Calculated properties

DFT (PBEsol) predicts that SnPbNCl (R3m) has an E_f of -0.10 eV atom⁻¹.
SevenNet-l3i5 (machine-learned potential) predicts that CuPb2TeO6 (I4/m) (ε_biax = +1% in the (001) plane) has an energy relative to the unstrained structure of 1.437 meV atom⁻¹ and an average in-plane stress (σ_xx + σ_yy)/2 (tensile > 0) of 1.671 GPa.
WC gives AlCuCo2 (P-6m2) a N(E) within ~0.2 eV of E_F of 1.183 states/eV per atom, a mean Fermi velocity ⟨v_F⟩ of 2.060 10⁵ m/s, a spin polarization near the Fermi level of -56.33 % and a highest spin moment of any atom of 1.204 μ_B.
PET-MAD-S 1.6 (machine-learned potential) predicts that Zn2AsBr (P3m1) has a Voigt–Reuss–Hill shear modulus of 14.75 GPa, a polycrystalline Young's modulus (Hill) of 38.09 GPa, a second-order elastic constant C11 of 87.69 GPa, a second-order elastic constant C12 of 38.99 GPa, a second-order elastic constant C13 of 8.81 GPa and a second-order elastic constant C33 of 32.30 GPa.